An O atom (bonded to 1 In, 1 Ga and 2 Zn; 3.70 Å from the defect) at an O vacancy with one H 4.0 Å away (charge -1; as H on metal; the missing O was bonded to 1 In, 1 Ga and 1 Zn; the metals nearest to the vacant site are Ga at 1.4 Å, In at 1.7 Å, Zn at 2.2 Å, Zn at 3.3 Å and In at 3.5 Å) in amorphous InGaZnO4 was studied in r²SCAN (remark: such values missed their lab check; a learned potential made the glass; metals trap two of the electrons, and in HSE06 such forms are almost never as stable as charge +1), where its quadrupole coupling C_Q of ¹⁷O equals -2.34 MHz and its field-gradient asymmetry η equals 0.74. An ordered monolayer of the alcohol C18H38O (R-OH → RO* + H*, R = octadecyl, H* on a surface anion) on pristine (10-10) face of AlN (molecules packed at 2.59 per nm², 2 to a cell) was studied in rev-vdW-DF2 (remark: this kind of calculation missed its lab check), where its monolayer thickness (from the uncoated surface's top atom to the molecules', not counting H) equals 12.1 Å.